First-principles data

r2SCAN+rVV10 gives BaMg₂Sb₂ [No. 164] an elastic shear modulus of 28 GPa and a Young's modulus (Y) of 68 GPa.
r²SCAN predicts that famatinite Cu₃SbS₄ has a bulk modulus K of 77 GPa.
the study of doping limits (r2SCAN+rVV10, against HSE06's band edges) gives ottemannite Sn2S3 [Pnma] an n-type doping limit below the CBM of -0.08 eV, a p-type Fermi-level pinning energy above the valence-band maximum of -0.07 eV and a larger of the n-type and p-type doping limits of -0.07 eV.
HSE gives Ag3InF6 [P21/c] a theoretical smallest valence-to-conduction band separation at the same k-point of 2.74 eV and a theoretical SOC-corrected band gap of 2.65 eV.
r²SCAN gives LiFe6Ga6 [Immm] an elastic shear modulus of 72 GPa and a Young's modulus (Y) of 180 GPa.
HSE predicts that hexagonal Y₂O₃ [No. 164] has a theoretical band gap of 5.75 eV. In the lab, Y2O3 (cubic, Ia-3) shows a band gap of 5.6 eV.
r²SCAN predicts that Mg₄Ti₂C [No. 164] (spin polarization neglected) has a formation enthalpy of -0.33 eV per atom.
r²SCAN gives AgHg₂BS₄ [No. 31] a D_calc of 6.46 g/cm^3, an energy above the lowest-energy combination of other phases of 29 meV/atom and a cohesive energy per atom of 3.00 eV per atom.